Within r²SCAN, Al2Co2Ge (P3m1, No. 156) is found to have a net magnetization of 0.00 μB/atom.